Calculated properties

formula & case & functional & remark & mass-weighted displacement ΔQ between the charge states (-1/-2) [amu^½ Å] & largest displacement of an atom between the charge states (-1/-2) [Å] \\
\hline
wurtzite gallium nitride & Ca incorporated on the Ga sublattice complexed with Cd incorporated on the Ga sublattice (CaGa–CdGa), net spin 1 μB at charge -1 and 0 μB at charge -2, in a metastable form at charge -2 & HSE06 & the pair isn't bound at some charges & 2.02 & 0.17 \\